Simulation summary

Q: What does GLLB-SC give for Zn2SiO4-V (Imma)?
A: The calculated energy gap is 4.26 eV.
Experimentally, Zn2SiO4 (willemite, R-3) has a band gap of 5.4 eV.

Q: What does PBEsol+D3(BJ) give for BeGa2Te4 (I-4, No. 82)?
A: The hole effective mass mh* harmonically averaged over directions is 0.233 m_0.

Task: estimate the DFT-r2SCAN result for KLiPb2S3 (Cm, No. 8).
Answer: calculated energy gap 1.72 eV

Q: What does DFT-PBEsol give for Zr4IrZn3 (Pmmm, No. 47)?
A: The DOS near EF (about ±0.2 eV) is 0.628 states/eV per atom.